[harmonic transition-state theory on rev-vdW-DF2] reaction Al(iPr-amd)(C2H5)* → Al(iPr-amd)* + C2H5* on Al-terminated θ-CuAl2(001), iPr-amd: N,N'-diisopropylacetamidinate (remark: this method missed its lab check on barriers; the saddle has no imaginary mode on a rigid slab): 200 °C forward rate constant, log10(k/s⁻¹) = 4.1, 300 °C forward rate constant, log10(k/s⁻¹) = 5.5, 400 °C forward rate constant, log10(k/s⁻¹) = 6.5, log10 k_b (s⁻¹ per site, unit coverages) at 300 °C = 7.2